Calculated properties

compound	symmetry	functional	remark	energy of mixing from Hf2N2O and Hf2N2S in the I4/mmm structure [meV/atom]
Hf4N4SO	Cmmm	WC	doubtful: it includes the strain energy of another functional's geometry	67.49